DFT results

alpha-quartz GeO2 (space group P3121), Pt on Ge's site by HSE06 hybrid DFT (remark: a charge may not be stable; the carriers may be the host's own) → highest stable charge 4 e
clean (010) surface of β-Ga2O3, surface Ga atom (bonded to 3 O, and to O of the adsorbate; 0.1 Å below the adsorbate-free surface's top heavy atom; Ga-O 1.76 to 1.87 Å, Ga-adsorbate O 1.94 Å) beside reacted HCOOH (split into CHO2 (on Ga) and H (on O)), adsorbed at an areal density of 0.73/nm² by r2SCAN ΔSCF on r2SCAN+rVV10 geometries (remark: its lab check passed, but had no case like this; the surface is metastable, as it has a lower form; other products may be lower) → core-level Ga 2p3/2 binding-energy shift (relative to the substrate's own line) -0.07 eV, initial-state part of the Ga 2p3/2 shift (relative to the substrate's own line) -0.18 eV, final-state (screening) part of the Ga 2p3/2 shift (relative to the substrate's own line) 0.11 eV